First-principles data

HSE06 predicts that a (010)-oriented surface of Sr4Ca3Zn2 [C2/m] (film thickness 8.5 Å) (remark: doubtful: it includes the strain energy of another functional's geometry) has a specific surface energy of 0.45 J m⁻².
r2SCAN predicts that a (11-20)-oriented surface of CsAcTe2 [R-3m] (film thickness 4.8 Å) has an electron affinity χ of 2.15 eV.